At the RPA level, cerussite (lead carbonate) (at the r²SCAN equilibrium geometry) shows an E_form of -1.48 eV atom⁻¹. Experimentally, it has a formation enthalpy of -699.1 kJ/mol (orthorhombic, 298 K).